First-principles data

| Compound | Symmetry | System | Functional | Electron affinity χ [eV] |
|---|---|---|---|---|
| HgZn3Se4 | P3m1 | (11-20) surface, 10.1 Å film | optB88-vdW | 4.3 |